DFT results

H migration along a Σ3 [1$\bar{1}$0](112) symmetric tilt boundary of bcc-Mo by RPBE (remark: the same calculation in r2SCAN missed its lab check) -> activation energy for diffusion along [1$\bar{1}$0] (including any defect formation energy) 0.42 eV, activation energy for diffusion along [11$\bar{1}$] (including any defect formation energy) 0.48 eV, activation energy difference relative to bulk diffusion, along the easiest direction 0.27 eV, activation energy of the triple product sδD_gb minus that of bulk diffusion (easiest direction) -0.26 eV
CH$_2$NH$_2$ adsorbed on Al/Cu-terminated η2-CuAl(001) (axes b < c < a) by rev-vdW-DF2 (remark: this method missed its lab check) -> reaction energy to form it from the gases CH$_4$, NH$_3$ and H$_2$ -0.19 eV